Calculated properties

HSE06 hybrid DFT gives vanadium substituting for Hf in baddeleyite-type hafnium oxide (charge 0, spin 1/2, about C1 symmetry, nucleus: O with 1 V at 1.84 Å and 2 Hf at 2.14 to 2.18 Å, 1.84 Å from the atom with the most spin) an isotropic ¹⁷O hyperfine coupling a of 7.49 MHz, an axial ¹⁷O hyperfine coupling b (A∥ = a + 2b) of -6.22 MHz, a quadrupole coupling eQVzz/h of ¹⁷O of -2.65 MHz, a field-gradient asymmetry η of 0.86, a net spin on the atom (in its Voronoi cell) of -0.013 electrons and a net s spin on the atom (in its PAW sphere) of -0.001 electrons.
PBEsol on HSE06 geometries gives Cl on O's site next to F on O's site in α-Al2O3 in R-3c (charge +1, spin 1/2, about C1 symmetry, nucleus: O with 4 Al at 1.85 to 1.98 Å, 1.85 Å from the atom with the most spin) (remark: this charge is never the stable one) an isotropic ¹⁷O hyperfine coupling a of -61.5 MHz, an axial ¹⁷O hyperfine coupling b (A∥ = a + 2b) of -3.28 MHz, a quadrupole coupling eQVzz/h of ¹⁷O of 2.57 MHz and a net spin on the atom (in its Voronoi cell) of 0.031 electrons.